Calculated properties

CaVC (Pnma, #62)
functional: r2SCAN
net magnetic moment μ: 0.00 μB/atom

Ta2NiO4Se2 (C2/m, #12)
functional: r2SCAN+rVV10
cell volume per atom: 16.5 Å^3/atom

CaSi3S2 (R-3m)
functional: r2SCAN
net magnetic moment μ: 0.00 μB/atom

YSe2F (Imma, #74)
functional: r2SCAN+rVV10
computed E_g (direct): 1.06 eV